With DD-r²SCAN, we obtain for a vacancy on the O sublattice in A-lanthanum oxide (6-fold La-coordinated O site, mean distance 2.73 Å, total magnetic moment 0 μB for q = 0 and 1 μB for q = -1) (remark: one charge is never the lowest (negative U); such values missed their lab check) a vertical photoionization energy (electron release from charge -1) of 1.49 eV.
Calculations on a Re interstitial defect in silicon (total magnetic moment 1 μB for q = 0 and 2 μB for q = -1) with DFT-HSE06 (remark: the spin is unsure; such energies were too low in their lab check) yield a vertical photoionization energy (electron release from charge -1) of 0.08 eV, a vertical emission energy if radiative (hole capture at charge -1) of 1.06 eV and a vertical photoionization energy (hole release from charge 0) of 1.11 eV.
Calculations on a Zr-for-Hf substitution neighboring a H interstitial defect in monoclinic hafnium oxide (N↑ − N↓ equivalent to 1 μB at q = 0 and 0 μB at q = -1, higher-lying local minimum at q = -1) with DFT-r2SCAN (remark: one charge is never the lowest (negative U); one charge would lose its carrier to a band; such energies were too low in their lab check) yield a vertical photoionization energy (electron release from charge -1) of 0.54 eV.
Calculations on a Cu interstitial defect in low quartz (silica) (total magnetic moment 0 μB for q = +1 and 1 μB for q = 0) with DFT-r2SCAN (remark: one charge is never the lowest (negative U); such energies were too low in their lab check) yield a vertical photoionization energy (electron release from charge 0) of 3.95 eV and a vertical emission energy if radiative (hole capture at charge 0) of 2.66 eV.
Calculations on a Ru-for-Zr substitution in monoclinic zirconia (total magnetic moment 2 μB for q = +2 and 3 μB for q = +1) with DFT-r2SCAN (remark: the spin is unsure; a lower electronic state was found; the host also self-traps holes; such energies were too low in their lab check) yield a vertical photoionization energy (hole release from charge +2) of 1.46 eV.
Calculations on a Sb-for-Al substitution in corundum (alumina) (N↑ − N↓ equivalent to 1 μB at q = -3 and 0 μB at q = -4, higher-lying local minimum at q = -4) with DD-r²SCAN (remark: one charge is never the lowest (negative U); an unsure charge correction; such values missed their lab check) yield a vertical photoionization energy (electron release from charge -4) of 2.86 eV and a vertical emission energy if radiative (hole capture at charge -4) of 7.29 eV.
Calculations on a Cu-for-Hf substitution in monoclinic HZO (No. 7) (total magnetic moment 4 μB for q = +1 and 3 μB for q = 0) with DFT-HSE06 (remark: one charge is never the lowest (negative U); the same atoms are lower as another defect; the spin is unsure; the host also self-traps holes; such energies were too low in their lab check) yield a vertical photoionization energy (hole release from charge +1) of 1.43 eV.
Calculations on an O-for-P substitution neighboring a Zn-for-Ga substitution in gallium phosphide (total magnetic moment 1 μB for q = -1 and 0 μB for q = -2) with DFT-r2SCAN (remark: one charge is never the lowest (negative U); the pair isn't bound at some charges; such energies were too low in their lab check) yield a vertical photoionization energy (electron release from charge -2) of 1.34 eV and a vertical emission energy if radiative (hole capture at charge -2) of 0.51 eV.
Calculations on a vacancy on the N sublattice in aluminum nitride (total magnetic moment 0 μB for q = -1 and 1 μB for q = -2) with DFT-HSE06 (remark: the spin is unsure; a lower electronic state was found; such energies were too low in their lab check) yield a vertical photoionization energy (electron release from charge -2) of 1.21 eV and a vertical emission energy if radiative (hole capture at charge -2) of 4.38 eV.
With DD-r²SCAN, we obtain for a vacancy on the N sublattice in gallium nitride (total magnetic moment 0 μB for q = +1 and 1 μB for q = 0) (remark: such values missed their lab check) a vertical photoionization energy (electron release from charge 0) of 1.22 eV and a vertical emission energy if radiative (hole capture at charge 0) of 2.47 eV.
With DFT-r2SCAN, we obtain for a Pt interstitial defect in 4H-silicon carbide (No. 186) (total magnetic moment 1 μB for q = -1 and 0 μB for q = -2) (remark: such energies were too low in their lab check) a vertical photoionization energy (electron release from charge -2) of 0.51 eV and a vertical emission energy if radiative (hole capture at charge -2) of 2.09 eV.
With DD-r²SCAN, we obtain for a substitutional Hf dopant in cubic carbon (No. 227) (total magnetic moment 0 μB for q = 0 and 1 μB for q = -1) (remark: such values missed their lab check) a vertical photoionization energy (electron release from charge -1) of 0.46 eV and a vertical emission energy if radiative (hole capture at charge -1) of 5.12 eV.
Calculations on O on N's site in β-Si3N4 (P63/m) (on the N site with 3 Si neighbours at a mean 1.74 Å, net spin 1 μB at charge -2 and 0 μB at charge -3, in a metastable form at charge -3) with HISS (remark: it has rearranged away from the named sites; one charge is never the lowest (negative U); such values missed their lab check) yield a vertical photoionization energy (electron release from charge -3) of 2.22 eV and a vertical emission energy if radiative (hole capture at charge -3) of 4.41 eV.
With DFT-r2SCAN, we obtain for a B interstitial defect in zinc-blende SiGe (ordered compound, not a random alloy, M_tot(q = 0) = 1 μB, M_tot(q = -1) = 0 μB, q = -1 in a local, not global, energy minimum) (remark: one charge is never the lowest (negative U); a lower electronic state was found; such energies were too low in their lab check) a vertical photoionization energy (electron release from charge -1) of 0.29 eV and a vertical emission energy if radiative (hole capture at charge -1) of 0.48 eV.